DFT results

Q: What does DFT (r2SCAN) give for CuMnAsS (#63)?
A: The E_form is -0.37 eV atom⁻¹.

Task: estimate the hybrid DFT (HSE06) result for rocksalt AlN.
Answer: E_form -1.37 eV atom⁻¹
Experiment gives AlN (P63mc) a formation enthalpy of -76.1 kcal/mol, or -1.65 eV/atom (298 K, dissociation pressure).

Task: estimate the DFT-PBE result for ZnFe3Mn2Ge2 (#160).
Answer: E_form 0.04 eV atom⁻¹

Task: estimate the DFT-PBEsol result for AlBe4Cr (#186).
Answer: E_form -0.11 eV atom⁻¹